Task: estimate the HSE06 on r²SCAN geometries result for an O atom (bonded to 2 Ga and 1 Zn; 2.94 Å from the defect) at an O vacancy holding one H (charge +1; as H on metal; the missing O was bonded to 2 Ga and 1 Zn; nearest metals Ga at 1.9 Å, Zn at 2.7 Å, Ga at 3.1 Å, Zn at 3.2 Å and Ga at 3.3 Å) in low-density non-crystalline InGaZnO₄ (mass density 5.24 g/cm³) (remark: such values missed their lab check; a learned potential made the glass).
Answer: oxygen-17 quadrupolar coupling C_Q 5.73 MHz

Task: estimate the HSE06 on r²SCAN geometries result for an O atom (bonded to 3 In at 2.06 to 2.09 Å) in amorphous In-Ga-Zn oxide (In:Ga:Zn = 4:1:1) (defect-free, quenched sample 3) (remark: such values missed their lab check; a learned potential made the glass).
Answer: oxygen-17 quadrupolar coupling C_Q 5.41 MHz